crystal & space group & theory & mean interatomic distance between niobium and its 8 nearest neighbouring atoms [angstrom] \\
\hline
Nb$_{4}$SeS$_{11}$ & Pm, #6 & r2SCAN+D3(BJ) & 2.546 \\
Y$_{2}$TaNb$_{3}$Ge$_{4}$ & C222, #21 & r2SCAN meta-GGA & 2.765 \\